crystal; case; method; remark; overall ΔE per removed atom [eV]
fluorinated (-111)-oriented slab of monoclinic HfO2 with 18.3 × 10¹⁴ fluorine atoms per cm²; "reaction Hf* + 4 F* + HCOOH(g) → Hf vacancy + HfF3(HCOO)(g) + HF(g) at a top Hf atom (originally bonded to 6 F; already out on the surface, 6.3 Å from its lattice site), in a rebuilt form of the surface, 1.31 nm² cell"; RPBE//r2SCAN+rVV10; "r2SCAN+rVV10 missed its lab check on which materials etch; the surface has many rebuilt forms, and lower ones may exist; the surface is metastable, as it has a lower form"; 1.31